Calculated properties

Fe2CoNi in P4/mmm, No. 123, (001) biaxial strain, ε = -0.5% by PET-OMat-S (machine-learned potential) → elastic strain energy 0.482 meV/atom, mean in-plane stress σ∥ (positive = tensile) -1.573 GPa
La2Lu2N3F3 in Pm, +2% biaxial strain in the (001) plane by PBEsol → volume per atom 15.7 A^3/atom
Ga4Se3S in P3m1, -3% biaxial strain in the (0001) plane by r2SCAN+D3(BJ) → ε⊥ (normal to the (0001) plane) 1.508 %
Ti2SeS in Pmm2, No. 25, (010) biaxial strain, ε = +1.2% by LDA → volume per atom 15.3 A^3/atom
Ga3AlAs4 in Pm, +1% biaxial strain in the (001) plane by PBEsol → conduction-band effective mass 0.04 mₑ
BaPbZr2O6 in Amm2, No. 38 by PBE0@PBE → computed band gap 5.78 eV
EuRu2GaAs in I4mm, No. 107 by PBE → a-axis lattice constant 4.302 angstrom, unit-cell parameter c 10.16 angstrom, ρ 8.804 g/cm3, mean nearest-neighbour (NN) spacing 2.612 angstrom, minimum distance from Ru to its nearest neighbors 2.422 angstrom, longest Ru bond length in the first coordination shell 2.483 angstrom
MnVAsBi in P3m1 by SevenNet-l3i5 (machine-learned potential) (remark: without LO-TO splitting) → highest Γ-point phonon frequency 254 1/cm